First-principles data

Task: estimate the HSE06 on r²SCAN+rVV10 geometries result for NaCl-type Al₀.₇₅Sc₀.₂₅N with Lu substituting 8.33% of the cations (0 GPa, Al₃₂Sc₁₂Lu₄N₄₈ quasirandom supercell, single configuration) (remark: this method missed its lab check).
Answer: calculated bandgap energy (counting any defect levels) 2.4 eV

Task: estimate the PBEsol result for indium-doped zinc blende Al₀.₈₃Sc₀.₁₇N, 4.17 at.% on the cation sublattice (0 GPa, Al₃₈Sc₈In₂N₄₈ quasirandom supercell, single configuration) (remark: the same calculation in HSE06 missed its lab check).
Answer: calculated bandgap energy (counting any defect levels) 3.0 eV

Task: estimate the r2SCAN result for t-Hf₀.₅Zr₀.₅O₂:Y (P42/nmc) with 6.25% Y on the cation sublattice and 1.56% charge-compensating V_O on the O sublattice (on a (001) polar-phase template at 0% epitaxial strain, in its own energetically favored orientation, one Hf₁₅Zr₁₅Y₂O₆₃ quasirandom configuration) (remark: not checked against measurements; the tetragonal cell is distorted, and is tetragonal only on average).
Answer: calculated bandgap energy (counting any defect levels) 4.6 eV

Q: What does HSE06 on r²SCAN+rVV10 geometries give for polar orthorhombic (Pca21) Hf0.5Zr0.5O2 with Mg on 3.12% of the cation sites and compensating vacancies on 1.56% of the O sites ((111) film at +3% biaxial strain, one quasi-random Zr16Hf15MgO63 cell, lowest unconstrained path found for polarization reversal in 32 formula units)?
A: The calculated bandgap energy (at the transition state) is 5.2 eV.

Task: estimate the PBEsol result for t-phase Hf₀.₅Zr₀.₅O₂ (space group P42/nmc) with 9.38 cation% Ge (0 GPa, Zr₁₅Hf₁₄Ge₃O₆₄ quasirandom supercell, single configuration) (remark: not checked against measurements).
Answer: calculated bandgap energy (counting any defect levels) 4.1 eV

Task: estimate the HSE06 on r²SCAN+rVV10 geometries result for ZrO₂ in the polar orthorhombic Pca2_1 structure doped with Si at 6.25% of cation sites and containing uncompensated O vacancies at 3.12% of O sites (0 GPa, Zr₃₀Si₂O₆₂ quasirandom supercell, single configuration) (remark: not checked against measurements).
Answer: calculated bandgap energy (counting any defect levels) 2.0 eV

Q: What does PBEsol give for anatase TiO2 with 2 Ga for Ti and 1 Mo for Ti in 8 formula units (lowest arrangement found, stress-free, space group Cm) (remark: not checked against measurements)?
A: The calculated bandgap energy is 2.2 eV.

Q: What does HSE06 on r²SCAN+rVV10 geometries give for a parallel bilayer of MoSe2 on WSe2 in AbA BcB stacking (sites lettered from the bottom, anions in capitals, strained to a common lattice) (remark: not checked against measurements)?
A: The calculated bandgap energy is 1.7 eV.

Q: What does HSE06 on r²SCAN+rVV10 geometries give for Hf₀.₅Zr₀.₅O₂ (polar orthorhombic Pca2₁) doped with Gd on 12.5% of the cation sublattice and charge-balanced by vacancies on 3.12% of O sites (stress-free, one Hf₁₄Zr₁₄Gd₄O₆₂ SQS, homogeneous ferroelectric reversal, oxygen shifting across the cation planes via the Pbcm phase) (remark: 4f levels left out)?
A: The calculated bandgap energy (at the transition state) is 4.8 eV.

Q: What does HSE06 on r²SCAN+rVV10 geometries give for the P21/c monoclinic phase of HfO₂ with Nd dopants at 6.25% of cation sites and charge-neutralizing O vacancies at 1.56% of sites (on a (001) polar-phase template at -2% epitaxial strain, in its own energetically favored orientation, one Hf₃₀Nd₂O₆₃ quasirandom configuration) (remark: not checked against measurements; 4f levels left out)?
A: The calculated bandgap energy (counting any defect levels) is 5.1 eV.

Task: estimate the HSE06 on r²SCAN+rVV10 geometries result for the 180° DW on (112̄0) in wurtzite-type ZnSe (armchair IDB, +3% biaxial strain in the c-plane) (remark: not checked against measurements; small changes of the gap are unreliable).
Answer: calculated bandgap energy (of a single domain, on the supercell's k-mesh) 2.1 eV, calculated bandgap energy (with the walls, on the supercell's k-mesh) 2.1 eV, valence band maximum referenced to the monodomain VBM 0.03 eV and conduction band minimum relative to that of a single domain 0.02 eV

Q: What does HSE06 on r²SCAN+rVV10 geometries give for Gd-doped wurtzite Al₀.₇₅Sc₀.₂₅N with Gd on 16.7% of cation sites (0 GPa, Al₂₈Sc₁₂Gd₈N₄₈ quasirandom supercell, single configuration) (remark: this method missed its lab check; 4f levels left out)?
A: The calculated bandgap energy (counting any defect levels) is 4.0 eV.

Task: estimate the HSE06 on r²SCAN+rVV10 geometries result for wurtzite Al0.67Sc0.33N with B on 8.33% of the cation sites ((0001) film at -1% biaxial strain, one quasi-random Al28Sc16B4N48 cell, uniform polarization reversal through the layered hexagonal structure).
Answer: calculated bandgap energy (at the transition state) 2.6 eV

Task: estimate the HSE06 on r²SCAN+rVV10 geometries result for an α-In₂Se₃-structured In₂S₃ single layer (with +2% biaxial strain applied, after relaxing an initially polar structure, 4-fold metal sites below 6-fold metal sites) (remark: not checked against measurements).
Answer: calculated bandgap energy 2.0 eV

Q: What does HSE06 on r²SCAN+rVV10 geometries give for Mg/Si co-substituted wurtzite AlN with cation-site fractions of 16.7% Mg and 16.7% Si (zero stress, single Al₃₂Mg₈Si₈N₄₈ SQS, homogeneous polarization switching via the nonpolar h-BN-like phase)?
A: The calculated bandgap energy (at the transition state) is 4.1 eV.

Q: What does r²SCAN+rVV10 give for monoclinic Hf₀.₇₅Zr₀.₂₅O₂ (P21/c) (0 GPa, Hf₂₄Zr₈O₆₄ quasirandom supercell, single configuration)?
A: The calculated bandgap energy is 4.4 eV.